DFT results

amorphous Al2O3 on monolayer WSe2, mean line of the regular Al atoms inside the amorphous Al2O3 in a stack; PBEsol on HSE06+D3(BJ) geometries (remark: one small model of the interface; the frozen core made Al's shifts 12% off in test molecules); SD of the initial-state Al 2p CLS over atomic sites 0.36 eV
amorphous Al2O3 sandwiched between two Ru(0001) electrodes, mean line of the regular Al atoms 3 to 5.5 Å from the metal in the amorphous Al2O3 in a stack; PBEsol on r2SCAN geometries (remark: one small model of the interface; the stack has a lower, rebuilt form; the frozen core made Al's shifts 12% off in test molecules); SD of the initial-state Al 2p CLS over atomic sites 0.21 eV